DFT results

Formula; Symmetry; System; Method; Longest distance from Ag to its first shell of neighbours [Å]; Mean transverse strain [%]
Ag3LaGa2O6 (silver lanthanum gallium oxide); C2/m; -1% [100] uniaxial strain; HSE06 hybrid DFT; 2.079; 0.257